Simulation summary

a regular Hf-O bond near the interface of amorphous HfO2 on amorphous InGa3Zn2O8, 3.0 Å into the amorphous HfO2 from interface 1, total charge 0, reaction: among the atoms of Hf-O + HF, a step that breaks O-Hf, O-H, O-Hf, O-Hf, Hf-O, Hf-O and Hf-F and forms Zn-O, O-Hf, O-Hf, O-Hf, O-Hf, O-Hf, O-H, Hf-F, Hf-O, Hf-F and Hf-O; r²SCAN (remark: one path at one site in one model; a more direct path may be much lower; may include a change elsewhere in the stack; more than one step, with one saddle converged; not checked against measurements); energy of the transition state relative to the neutral site alone and HF in the gas: 0.23 eV
regular In-O bond near the a-Al$_{2}$O$_{3}$/a-In$_{3}$GaZn$_{2}$O$_{8}$ interface, 3.3 Å into the amorphous In3GaZn2O8 from interface 2, total charge 0, reaction: among the atoms of In-O + HF, a step that breaks Zn-O and O-H and forms Zn-O, Zn-O and O-H; HISS (remark: one path at one site in one model; a more direct path may be much lower; not checked against measurements); energy of the transition state relative to the neutral site alone and HF in the gas: 0.37 eV